Calculated properties

- NiPtIn4 (P4/mmm): r²SCAN incompressibility 99 GPa
- hexagonal rubidium zinc fluoride: HSE theoretical minimum direct band gap 6.74 eV, theoretical electronic band gap Eg with SOC included 6.73 eV
- TiV6Al2 (C2/m): r²SCAN largest sphere-integrated spin magnetisation 1.61 Bohr magnetons
- MgInAlO4 (P4122): r²SCAN electron DOS effective mass 0.34 m0, conduction band effective density of states Nc at room temperature 5e+18 cm^-3, energy offset of the second conduction band from the first 2.01 eV, mh 2.1 m0, valence-band density-of-states effective mass 2.9 m0, effective density of states in the valence band at room temperature 1.2e+20 cm^-3